Simulation summary

Within DFT-r2SCAN, WNiB (tungsten nickel boride) [C2/m, No. 12] is found to have a ΔH_f of -0.39 eV/atom.